## nickel at the Σ7 (321)[-111] symmetric tilt grain boundary in fcc copper, one impurity atom per 0.96 nm²
RPBE results
remark: the same calculation in r2SCAN missed its lab check
segregation energy from a substitutional site in bulk Cu (negative if bound) (most stable site): 0.01 eV

## interfacial Na in the Cu(111)/bcc-Ta(110) coincidence-lattice supercell, substitution on the most open Cu site at one solute atom per 0.78 nm², 14:10 surface-cell supercell, twisted 10.2°, Ta strained by 3.1% and -2.7%
DFT (r2SCAN) results
remark: not checked against measurements; an idealized interface, with no sites tried inside the Ta
segregation energy from a substitutional site in bulk Cu (negative if bound): 0.21 eV

## Ge at the coincidence interface of Cu(111) with Ti-terminated TiN(111), most stable interstitial site, one solute atom per 0.66 nm², matched at 4:3 surface cells, rotated by 30°, TiN strained by -2.4% and -2.4%
DFT (r2SCAN) results
remark: not checked against measurements; an idealized interface, with no sites tried inside the TiN
segregation energy from a substitutional site in bulk Cu (negative if bound): 0.36 eV

## Ni at the coincidence interface of Cu(111) with Ti(0001), one solute atom per 0.66 nm², matched at 4:3 surface cells, rotated by 30°, Ti strained by -0.6% and -0.6%
DFT (PBEsol) results
remark: not checked against measurements; an idealized interface, with no sites tried inside the Ti
segregation energy from a substitutional site in bulk Cu (negative if bound) (most stable site): -0.29 eV